DFT results

crystal; system; method; remark; magnitude of the ²H NQCC C_Q, 32-site average [MHz]; smallest absolute ²H quadrupole coupling constant C_Q among 32 sites [MHz]; max abs(C_Q) for ²H over 32 sites [MHz]; ²H NQCC (C_Q) magnitude scatter (1σ, N = 32 sites) [MHz]; size of the quadrupole coupling C_Q of ²H (mean over the 5 sites where it's bonded to 1 Ga) [MHz]; size of the quadrupole coupling C_Q of ²H (mean over the 11 sites where it's bonded to 1 In and 1 Zn) [MHz]
amorphous phase of InGaZnO4 (270 K/ps quench); H on metal at interstitial H (charge -1); HSE06 on r2SCAN geometries; "such values missed their lab check, which had only other elements; a learned potential made the glass; some sites aren't minima in HSE06; some sites include a lasting rearrangement of the glass; most sites probably have a lower form"; 0.067; 0.036; 0.096; 0.015; 0.077; 0.075